amorphous Ti60Al15N25, melt-quenched, atoms at rest by PBEsol + Kubo-Greenwood (remark: the same calculation in r2SCAN missed its lab check on glasses; a learned potential made the glass) -> residual resistivity ρ0 208 micro-ohm cm
non-crystalline Ni54Al36C10, melt-quenched, atoms at rest by LDA + Kubo-Greenwood on PBEsol geometries (remark: the same calculation in r2SCAN missed its lab check on glasses; some light atoms bonded to each other; not fully relaxed; a learned potential made the glass) -> residual resistivity ρ0 148 micro-ohm cm
tetragonal CuAl2 [I4/mcm], random distribution of Co on the Cu sublattice, 11.9 per 100 lattice sites, or 36% of the Cu sites, atoms at rest, averaged over directions by PBEsol + Kubo-Greenwood -> residual resistivity ρ0 21.6 micro-ohm cm, residual resistivity per unit defect concentration 1.8 μΩ cm per % of sites
cubic W [Im-3m], random distribution of I on the W sublattice, 6.0 per 100 lattice sites, atoms at rest, averaged over directions by r2SCAN + Kubo-Greenwood on PBEsol geometries (remark: spin-orbit coupling, which is left out, would probably raise it) -> residual resistivity ρ0 60.6 micro-ohm cm, residual resistivity per unit defect concentration 10 μΩ cm per % of sites
cubic Cu [Fm-3m], random distribution of Ge on the Cu sublattice, 12.0 per 100 lattice sites, atoms at rest, averaged over directions by PBEsol + Kubo-Greenwood -> residual resistivity ρ0 27.0 micro-ohm cm, residual resistivity per unit defect concentration 2.2 μΩ cm per % of sites
amorphous Ir45Ta30N25, melt-quenched, atoms at rest by PBEsol + Kubo-Greenwood (remark: the same calculation in r2SCAN missed its lab check on glasses; a learned potential made the glass) -> residual resistivity ρ0 232 micro-ohm cm
OsSi [Pm-3m], antisite disorder, long-range order parameter 0.75, where 1 is ordered and 0 random, begun with parallel moments, atoms at rest, averaged over directions, two spin channels in parallel by r2SCAN + Kubo-Greenwood on PBEsol geometries (remark: not checked against measurements; the true value may be far higher, owing to localization; run without spin, though such a defect may be magnetic; spin-orbit coupling, which is left out, would probably raise it; the lattice partly rebuilt itself on relaxing; this functional tends to overestimate metals' moments; relaxed without spin) -> residual resistivity ρ0 336 micro-ohm cm
Ta [Im-3m], randomly placed In atoms on Ta sites, 3.0 per 100 lattice sites, atoms at rest, averaged over directions by LDA + Kubo-Greenwood on PBEsol geometries -> residual resistivity ρ0 19.1 micro-ohm cm, residual resistivity per unit defect concentration 6.4 μΩ cm per % of sites
non-crystalline Ru36Ta54N10, melt-quenched, atoms at rest by PBEsol + Kubo-Greenwood (remark: the same calculation in r2SCAN missed its lab check on glasses; a learned potential made the glass) -> residual resistivity ρ0 157 micro-ohm cm
cubic Mo [Im-3m], random distribution of S on the Mo sublattice, 6.0 per 100 lattice sites, atoms at rest, averaged over directions by LDA + Kubo-Greenwood on PBEsol geometries -> residual resistivity ρ0 49.1 micro-ohm cm, residual resistivity per unit defect concentration 8.2 μΩ cm per % of sites
non-crystalline Co65W35, melt-quenched, begun with parallel moments, atoms at rest, two spin channels in parallel by LDA + Kubo-Greenwood on PBEsol geometries (remark: the same calculation in PBEsol missed its lab check on glasses; spin mixing could raise it; not fully relaxed; a learned potential made the glass) -> residual resistivity ρ0 117 micro-ohm cm
amorphous Ta48Ti12N40, melt-quenched, atoms at rest by PBEsol + Kubo-Greenwood (remark: the same calculation in r2SCAN missed its lab check on glasses; one sample is partly crystalline; a learned potential made the glass) -> residual resistivity ρ0 218 micro-ohm cm
orthorhombic YAl [Cmcm], anti-site disordering, long-range order parameter 0.75, where 1 is ordered and 0 random, atoms at rest, averaged over directions by PBEsol + Kubo-Greenwood (remark: not checked against measurements; even the perfect host changes shape in PBEsol, so it may not keep this structure; the lattice partly rebuilt itself on relaxing; a cell changed shape, which a film might not allow) -> residual resistivity ρ0 178 micro-ohm cm
cubic Ir [Fm-3m], random distribution of Ti on the Ir sublattice, 2.9 per 100 lattice sites, atoms at rest, averaged over directions by r2SCAN + Kubo-Greenwood on PBEsol geometries (remark: spin-orbit coupling, which is left out, would probably raise it) -> residual resistivity ρ0 8.8 micro-ohm cm, residual resistivity per unit defect concentration 3.1 μΩ cm per % of sites
TiAl [P4/mmm], randomly placed Cl atoms on Al sites, 5.9 per 100 lattice sites, or 12% of the Al sites, atoms at rest, averaged over directions by PBEsol + Kubo-Greenwood (remark: many defects may have changed form on relaxing) -> residual resistivity ρ0 70.3 micro-ohm cm, residual resistivity per unit defect concentration 12 μΩ cm per % of sites
cubic Al [Fm-3m], random distribution of Ru on the Al sublattice, 12.0 per 100 lattice sites, atoms at rest, averaged over directions by PBEsol + Kubo-Greenwood -> residual resistivity ρ0 69.5 micro-ohm cm, residual resistivity per unit defect concentration 5.8 μΩ cm per % of sites
non-crystalline Ta60N15O25, melt-quenched, atoms at rest by PBEsol + Kubo-Greenwood (remark: the same calculation in r2SCAN missed its lab check on glasses; the true value may be far higher, owing to localization; a learned potential made the glass) -> residual resistivity ρ0 285 micro-ohm cm
non-crystalline Mo54Si36N10, melt-quenched, atoms at rest by PBEsol + Kubo-Greenwood (remark: the same calculation in r2SCAN missed its lab check on glasses; quenched so fast that a real film may be bonded otherwise; a learned potential made the glass) -> residual resistivity ρ0 176 micro-ohm cm
non-crystalline Ti45W30N25, melt-quenched, atoms at rest by PBEsol + Kubo-Greenwood (remark: the same calculation in r2SCAN missed its lab check on glasses; its elements have begun to separate, so it may depend on the cell's size; a learned potential made the glass) -> residual resistivity ρ0 173 micro-ohm cm
cubic Al3Sc [Pm-3m], random distribution of Zn on the Al sublattice, 5.8 per 100 lattice sites, or 8% of the Al sites, atoms at rest, averaged over directions by PBEsol + Kubo-Greenwood (remark: the extrapolation to zero broadening is over 20% unsure) -> residual resistivity ρ0 6.2 micro-ohm cm, residual resistivity per unit defect concentration 1.1 μΩ cm per % of sites
cubic Rh [Fm-3m], random distribution of Ag on the Rh sublattice, 2.9 per 100 lattice sites, atoms at rest, averaged over directions by PBEsol + Kubo-Greenwood -> residual resistivity ρ0 6.6 micro-ohm cm, residual resistivity per unit defect concentration 2.3 μΩ cm per % of sites
non-crystalline Ir48Ta12N40, melt-quenched, atoms at rest by PBEsol + Kubo-Greenwood (remark: the same calculation in r2SCAN missed its lab check on glasses; some light atoms bonded to each other; its elements have begun to separate, so it may depend on the cell's size; not fully relaxed; a learned potential made the glass) -> residual resistivity ρ0 221 micro-ohm cm
amorphous Ta48Si12C40, melt-quenched, atoms at rest by PBEsol + Kubo-Greenwood (remark: the same calculation in r2SCAN missed its lab check on glasses; some light atoms bonded to each other; a learned potential made the glass) -> residual resistivity ρ0 204 micro-ohm cm
VSi2 [P6222], randomly placed Si vacancies, 3.2 per 100 lattice sites, or 5% of the Si sites, begun with parallel moments, atoms at rest, averaged over directions, two spin channels in parallel by PBEsol + Kubo-Greenwood (remark: spin mixing could raise it; the host has few or slow carriers, so it may be off severalfold) -> residual resistivity ρ0 126 micro-ohm cm, residual resistivity per unit defect concentration 40 μΩ cm per % of sites
cubic HfN [Fm-3m], random distribution of F on the N sublattice, 12.0 per 100 lattice sites, or 24% of the N sites, atoms at rest, averaged over directions by r2SCAN + Kubo-Greenwood on PBEsol geometries (remark: the lattice partly rebuilt itself on relaxing; a cell changed shape, which a film might not allow) -> residual resistivity ρ0 165 micro-ohm cm, residual resistivity per unit defect concentration 14 μΩ cm per % of sites
cubic NiAl [Pm-3m], random distribution of Hf on the Al sublattice, 2.8 per 100 lattice sites, or 6% of the Al sites, atoms at rest, averaged over directions by PBEsol + Kubo-Greenwood -> residual resistivity ρ0 20.4 micro-ohm cm, residual resistivity per unit defect concentration 7.2 μΩ cm per % of sites
cubic CoSi2 [Fm-3m], random distribution of Pt on the Co sublattice, 2.9 per 100 lattice sites, or 9% of the Co sites, atoms at rest, averaged over directions by PBEsol + Kubo-Greenwood (remark: the extrapolation to zero broadening is over 20% unsure) -> residual resistivity ρ0 4.9 micro-ohm cm, residual resistivity per unit defect concentration 1.7 μΩ cm per % of sites
orthorhombic NiSi [Pnma], random distribution of Rh on the Ni sublattice, 3.1 per 100 lattice sites, or 6% of the Ni sites, atoms at rest, averaged over directions by PBEsol + Kubo-Greenwood (remark: the extrapolation to zero broadening is over 20% unsure) -> residual resistivity ρ0 10.5 micro-ohm cm, residual resistivity per unit defect concentration 3.4 μΩ cm per % of sites
non-crystalline Ru36W24N40, melt-quenched, atoms at rest by PBEsol + Kubo-Greenwood (remark: the same calculation in r2SCAN missed its lab check on glasses; a learned potential made the glass) -> residual resistivity ρ0 216 micro-ohm cm
non-crystalline Ti48Al12N40, melt-quenched, atoms at rest by PBEsol + Kubo-Greenwood (remark: the same calculation in r2SCAN missed its lab check on glasses; a learned potential made the glass) -> residual resistivity ρ0 230 micro-ohm cm
non-crystalline Ir24Ta36N40, melt-quenched, atoms at rest by PBEsol + Kubo-Greenwood (remark: the same calculation in r2SCAN missed its lab check on glasses; the true value may be far higher, owing to localization; its elements have begun to separate, so it may depend on the cell's size; a learned potential made the glass) -> residual resistivity ρ0 377 micro-ohm cm
non-crystalline Ti36Al24C40, melt-quenched, atoms at rest by PBEsol + Kubo-Greenwood (remark: the same calculation in r2SCAN missed its lab check on glasses; some light atoms bonded to each other; not fully relaxed; a learned potential made the glass) -> residual resistivity ρ0 246 micro-ohm cm